First-principles data

[PBEsol] amorphous SiO2 with 4.1 OH per nm², band of the C-C stretch of CH3 bonded to C (mixed with the N-C stretch of CH2 bonded to C and N; the lower in wavenumber of 2 such; one mode per cell) at the reacting site before the step (O)2Hf(NEtMe)2* + H2O → (O)2Hf(NEtMe)(OH)* + HNEtMe (earlier: Hf(NEtMe)4 binds at O-H and loses NEtMe as HNEtMe, then the grafted group loses NEtMe as HNEtMe to another O-H), 1.5 nm² cell (remark: not checked against measurements; one small patch, and a learned potential made the glass; rough, from few k-points): infrared intensity per cell, sum of the two in-plane polarizations = 57 km/mol
[r2SCAN+rVV10] β-Si3N4(0001) with NH2 and NH coverages of 6.0 and 6.0 nm⁻², band of the antisymmetric N-H stretch of NH2 bonded to Hf (one mode per cell) at the reacting site before the step N-Hf(NH2)(NEtMe)2* + NH3 → N-Hf(NH2)2(NEtMe)* + HNEtMe (earlier: Hf(NEtMe)4 binds at N-H and loses NEtMe as HNEtMe, then NH3 replaces the grafted group's NEtMe with NH2, releasing HNEtMe), in-plane cell area of 1.5 nm² (remark: not checked against measurements): out-of-plane IR intensity per cell = 0.0 km/mol
[PBEsol] otherwise H-covered Si(001)-2×1, with its top layer of Ge, band of the antisymmetric Si-H stretch of SiH2 bonded to two Ge (one mode per cell) at the reacting site before the step SiH2* → Si* + H2(g) (bridging the two atoms of one dimer (Ge and Ge)), 2.4 nm² cell (remark: not checked against measurements): out-of-plane IR intensity per cell = 0.0 km/mol
[r2SCAN+rVV10] bare ruthenium (0001) substrate, band of the symmetric Ru-N stretch of N bonded to two C and two Ru (mixed with the motion of the slab's own bonds; one mode per cell) at the reacting site before the step NMe2* → MeN=CH2* + H* (earlier: NMe2 is adsorbed alone), in-plane cell area of 1.0 nm² (remark: not checked against measurements): out-of-plane IR intensity per cell = 1.5 km/mol